Calculated properties

graphene-supported Sn_5 cluster, putative global minimum, unreacted with the surface by GGA-PBEsol (remark: the same calculation in r2SCAN+rVV10 missed its lab check; the program warned about an electronic state) => average binding energy per atom of the supported cluster, free-atom reference (positive = bound) 2.74 eV